| Formula | Symmetry | System | Method | Remark | Result |
|---|---|---|---|---|---|
| MoO(HCl)N* → MoON* + HCl* on the Mo/N-terminated β-Mo₂N(001) surface | - | - | rev-vdW-DF2 | this method missed its lab check | activation energy (Ea) relative to the adsorbed reactant state 0.54 eV |
| non-crystalline Si₃N₄ with 4.3 surface NH₂ and 4.3 surface NH per square nanometer | - | reaction N-H* + HfCl4 → N-HfCl3* + HCl at a full inhibitor layer of benzotriazole (bound by benzotriazole + NH2* → C6H4N3* + NH3; 3.4 per nm²), 1.16 nm² surface unit cell, gas-phase pressure of 10 Pa | transition-state theory on r²SCAN+rVV10 | not checked against measurements; from a constrained structure, not a true saddle; its edge-sharing tetrahedra may be unusually reactive; one patch of a glass that a learned potential made; the slab has a lower form; with estimated vibrations | log10 of the net rate per site in s⁻¹ at 150 °C, ignoring competing reactions -17.0; log10 of the net rate per site in s⁻¹ at 250 °C, ignoring competing reactions -14.1; log10 of the net rate per site in s⁻¹ at 350 °C, ignoring competing reactions -12.2 |
| bare (110)-oriented molybdenum surface | - | surface Mo atom (bonded to 10 Mo, and to C of the adsorbate; level with the adsorbate-free surface's top heavy atom) beside intact adsorbed Ta(NMe2)5, adsorbed at an areal density of 0.89/nm² | r²SCAN on r²SCAN+rVV10 geometries | partly dissociated, with a bond stretched by over 18%; at best metastable, as a reacted form is lower | Mo Bader charge (ground state) 0.05 e; net Bader charge of the core-ionized molybdenum atom, core-hole charge included -0.38 e |
| α-quartz SiO2(0001) with 9.7 geminal silanols per nm² | - | etch step (*O)2Si(OH)2 + H2O(g) + H2O(g) → (*O)Si(OH)3 + *OH + H2O(g) (H2O breaking the Si-O back bond, with a second H2O as the proton's relay), 1.44 nm² cell | r²SCAN+rVV10 | this method missed its lab check on barriers | activation barrier relative to the adsorbed reactants 1.96 eV; transition-state energy relative to the separated reactants 0.80 eV; reverse barrier from the adsorbed products 0.66 eV |
| surface reaction Ir(CH₂CHCH₂)₂(CH₂CHCH)_ads → Ir(CH₂CHCH₂)₂_ads + CH₂CHCH_ads at the Al/Ir-terminated (110) surface of IrAl | - | - | rev-vdW-DF2 | this method missed its lab check | activation energy (Ea) relative to the adsorbed reactant state 0.59 eV |
| gaseous Mo2F8O2 in the saturated vapor over solid MoOF4 | - | chain structure, space group P21/c, 8 formula units per primitive cell | r²SCAN-D4//rev-vdW-DF2 | the same calculation in rev-vdW-DF2 missed its lab check on differences between like compounds; melting and decomposition are ignored | yi at T_sat(1 Torr) 0.041 |
| gaseous TaH5 | - | name: tantalum pentahydride | binary-encounter-Bethe (BEB) theory on Hartree-Fock orbitals with an ωB97M-V threshold | not checked against measurements; Hartree-Fock's electronic state may differ from DFT's | electron-impact TICS at 12 eV 0.243 Å²; electron-impact TICS at 15 eV 1.46 Å²; electron-impact TICS at 20 eV 3.59 Å²; electron-impact TICS at 30 eV 5.97 Å²; electron-impact TICS at 50 eV 7.31 Å²; electron-impact TICS at 70 eV 7.38 Å² |
| amorphous HfO₂ with 6.7×10¹⁴ OH/cm² | - | tetrakis(tert-butoxo)hafnium adsorbed on a full inhibitor layer of butylphosphonic acid (bound by BuPO3H2 + OH* → PC4H10O3* + H2O; 3.3 per nm²), 1.19 nm² periodic slab model | r²SCAN+rVV10 | not checked against measurements; crowded by its periodic images; one patch of a glass that a learned potential made | molecular adsorption energy, E(surface + molecule) − E(surface) − E(molecule) -1.01 eV |
| Mg+Ti co-substituted GaN in the zinc blende structure (cation site fractions: Mg 12.5%, Ti 12.5%) | - | no applied stress, one SQS realization with cell contents Ga₃₆Mg₆Ti₆N₄₈ | LDA | not checked against measurements | energy relative to the wurtzite phase -0.9 meV per formula unit |
| Ca₃Pd | Pnma | crystal structure from r2SCAN, cell edges c, a, b in order of increasing length | LAK + Boltzmann transport with a constant mean free path | the same calculation in r2SCAN missed its lab check; the mean Hall coefficient's sign depends on the scattering that is assumed | weak-field ordinary Hall coefficient at 295 K with the magnetic field along the a axis -1.34 ×10⁻¹⁰ m³/C; low-field Hall coefficient R0 for H ∥ b at T = 295 K 0.077 ×10⁻¹⁰ m³/C; low-field ordinary Hall coeff. (295 K, B ∥ c, n-type negative) 2.45 ×10⁻¹⁰ m³/C; directionally averaged low-field Hall coefficient R0 at T = 295 K 0.395 ×10⁻¹⁰ m³/C |
| Langmuir–Hinshelwood reaction between Al(CH₃CH(CH₂)CH₃)3* and ScCl₃* yielding Al(CH₃CH(CH₂)CH₃)3Cl* and ScCl₂* on the Al/Sc-terminated Al₃Sc(111) slab | - | - | RPBE//rev-vdW-DF2 | this method puts whole depositions too far uphill | ΔE of reaction with adsorbates at infinite separation 0.84 eV |
| substoichiometric polar Pca2_1 HfO₂ with uncompensated oxygen vacancies occupying 6.25% of the O sublattice | - | tetragonal-phase-mediated homogeneous ferroelectric switching, Hf₃₂O₆₀ supercell, zero external stress | PBEsol | not checked against measurements | polarization switching barrier 70.4 meV per formula unit; E_reversed − E_initial (dopants fixed in place) 0.1 meV per formula unit; Ps along c (ΔP/2) 57.1 μC/cm² |
| LaCl3(10-10) | - | reaction La(THF)* + 3 Cl* → La vacancy + LaCl3(THF)(g) at a top La atom (originally bonded to 8 Cl), 1.96 nm² cell | RPBE//r²SCAN+rVV10 | not checked against measurements | desorption energy of the volatile etch product 1.66 eV |
| amorphous InGaZnO4 of low density (4.75 g/cm³) | - | Zn atom (bonded to 4 O; 3.36 Å from the defect) at interstitial H (charge -1; as a hydroxyl; nearest metals Ga at 2.4 Å, Zn at 2.6 Å, In at 2.6 Å, Ga at 3.0 Å and Ga at 3.1 Å) | r²SCAN | such values missed their lab check; a learned potential made the glass; metals trap two of the electrons, and in HSE06 such forms are almost never as stable as charge +1; includes a lasting rearrangement of the glass | ⁶⁷Zn NMR quadrupolar coupling parameter C_Q 6.8 MHz; quadrupolar asymmetry parameter ηQ 0.42 |
| polar orthorhombic HfO₂ whose cation sites are 3.12% La and 3.12% Al, with 1.56% of the O sites vacant to compensate | - | stress-free, single Hf₃₀LaAlO₆₃ special quasirandom structure, collective polarization reversal through the Pbcm intermediate with oxygen crossing the cation planes | r²SCAN+rVV10 | not checked against measurements | polarization switching barrier 153.2 meV per formula unit; E_reversed − E_initial (dopants fixed in place) 3.1 meV per formula unit; Ps along c (ΔP/2) 68.1 μC/cm² |
| single gas-phase pair of neutral Mg and Au atoms | - | zero of energy at infinitely separated atoms, lowest electronic state obtained | scalar-relativistic ωB97M-V | not checked against measurements | interaction energy at a separation of 1.2 Å 48.98 eV; interaction energy at a separation of 1.3 Å 31.56 eV; interaction energy at a separation of 1.4 Å 20.30 eV; interaction energy at a separation of 1.5 Å 12.92 eV; interaction energy at a separation of 1.6 Å 8.019 eV; interaction energy at a separation of 1.8 Å 2.511 eV |
| SiH₃N(C(CH₃)(NCH₃))(CH₃)* → SiH₂N(C(CH₃)(NCH₃))(CH₃)* + H* on the Si-terminated CoSi₂(111) surface | - | - | harmonic transition-state theory on r²SCAN+rVV10//rev-vdW-DF2 | the same calculation in rev-vdW-DF2 missed its lab check on barriers; the saddle is mainly another motion than the bond's breaking | log₁₀ of the forward rate constant kf (s⁻¹) at 200 °C 7.8; log₁₀ of the forward rate constant kf (s⁻¹) at 300 °C 8.6; log₁₀ of the forward rate constant kf (s⁻¹) at 400 °C 9.1; log₁₀(k_−1/s⁻¹), reverse step, per site with θ = 1 for each reacting adsorbate, T = 300 °C -7.4; common logarithm of the reaction probability per molecule striking the surface from the gas at 300 °C -0.4 |
| loss of I⁻ from RuI(CO)₂ on gas-phase electron attachment to leave neutral Ru(CO)₂ | - | - | B2GP-PLYP-D3(BJ)//ωB97X-D3(BJ) | not checked against measurements | reaction threshold energy from thermochemistry at 0 K -0.24 eV |
| wurtzite Zn₀.₆₇Mg₀.₃₃O doped with Na on 4.17% of cation sites and charge-compensated by vacancies on 2.08% of the O sites | - | no applied stress, one SQS realization with cell contents Zn₃₀Mg₁₆Na₂O₄₇ | PBEsol | the same calculation in r2SCAN+rVV10 missed its lab check | ε∞ perpendicular to c 4.03; extraordinary component of the high-frequency dielectric tensor, E ∥ c 4.13 |
| bare (111)-oriented copper surface | - | Cl atom (bonded to 3 Cu of the surface) of reacted MoOCl4 (split into Cl3MoO (on Cu) and Cl (on Cu)), adsorbed at an areal density of 1.14/nm² | RPBE ΔSCF on r²SCAN+rVV10 geometries | not checked against measurements; other products may be lower | ΔBE(Cl 2p3/2) vs. Cl bonded to Mo in MoOCl₄(g) (adsorbate-free surface work function Φ added) -2.79 eV |
| vacant O site near the boundary between Al₂O₃ and GaN(0001) | - | 0.8 Å from interface 1 into the amorphous Al₂O₃ layer, Ga-polar GaN(0001) in contact with a-Al₂O₃, site with 2 Al, 1 Ga nearest neighbours | HISS | one site in one model; shallow levels aren't counted; a lower structure may be missing | stable charge state at the VBM of GaN 2 e; favored charge state under n-type-limit conditions, EF = EC of GaN 0.00 e |
| gas-phase reaction AsH2(tBu) + HF → AsH(tBu)F + H2 | - | - | CCSD(T)//PBE0-D3(BJ) | not checked against measurements; the barrier from the reactants' complex may be much higher | enthalpy of activation, ΔH‡, at T = 298 K for a single step, with separated reactants as the zero of enthalpy 218.8 kJ/mol |
| the gas-phase abstraction Ga(CH3)3 + CH3 → Ga(CH2)(CH3)2 + CH4 | - | - | transition-state theory with Eckart tunneling on ωB97M-V//ωB97X-D3(BJ) | - | log10 of the reaction efficiency k/k_coll at 100 °C in the high-pressure limit -9.0; log10 of the reaction efficiency k/k_coll at 200 °C in the high-pressure limit -7.9; log10 of the reaction efficiency k/k_coll at 300 °C in the high-pressure limit -7.1; log10 of the reaction efficiency k/k_coll at 400 °C in the high-pressure limit -6.5 |
| wurtzite Zn₀.₆₇Mg₀.₃₃O with 8.33% Be on the cation sublattice | - | stress-free, Zn₂₈Mg₁₆Be₄O₄₈ SQS supercell, one configuration, monodomain | r²SCAN+rVV10 | not checked against measurements | stress-form piezoelectric constant (e33) 1.48 C/m²; stress-form piezoelectric constant (e31) -0.64 C/m²; stress-form piezoelectric constant (e15) -0.45 C/m²; e31,eff of a substrate-clamped thin film -1.44 C/m² |